Calculated properties

r2SCAN predicts that tetragonal Y3Cu2In (#123) has an Y 4d partial density of states at the Fermi level per eV per Y atom of 0.85, a Cu 3d partial density of states at the Fermi level per eV per Cu atom of 0.11, an In 5s partial density of states at the Fermi level per eV per In atom of 0.026 and an In 5p partial density of states at the Fermi level per eV per In atom of 0.34.